| Crystal | Space group | Case | Theory | Remark | Hole mass (harmonic mean over directions) [m_e] | experiment |
|---|---|---|---|---|---|---|
| zinc-blende CdS | F-43m, no. 216 | +1.5% shear strain between [110] and [001] | TASK | - | 0.441 | unstrained CdS (wurtzite, P63mc): hole mass 0.8 m_e |
| ordered CsI1.5Br0.5 | C2/m, no. 12 | - | PBEsol+D3(BJ) | doubtful | 1.760 | - |